PBEsol run on Hf2Pd3Pt3 in Fmmm finished: volume = 16 Å³ per atom
HSE06 run on HgNiYGe2 in I-4m2, (001)-plane biaxial strain: +2.25% (remark: without LO-TO splitting) finished: top optical phonon = 279 cm⁻¹
r2SCAN run on K2GeCl6 in I4/m, +4.5% shear strain between [100] and [001] finished: energy relative to the unstrained cell = 1.213 meV/atom, shear stress = 0.344 GPa
MS-B86bl run on ZrTiZn in I4mm, on the lattice of ZrTiAg finished: density of states within about 0.2 eV of the Fermi level = 1.137 states/eV per atom, mean Fermi velocity = 2.551 10⁵ m/s